Computed values

1. Mg3Li2Au (space group P-3m1, no. 164), neutral Li_Mg (14-fold site), relative to the pure elements, supercell of 36 atoms: PBEsol formation energy E_f 0.19 eV
2. GeSiO4 (space group C2), neutral F interstitial, 36-atom cell, from the pure elements: r2SCAN formation energy E_f 0.09 eV
3. rock-salt PbSe (space group Fm-3m), neutral Se-on-Pb antisite, 32-atom cell, Se-rich: PET-OMat-S (machine-learned potential) formation energy E_f 1.43 eV
4. Sn4As3 (space group R-3m, no. 166), neutral Sn_i, supercell of 28 atoms, under tin-rich conditions: PET-OMAD-S (machine-learned potential) formation energy E_f 1.93 eV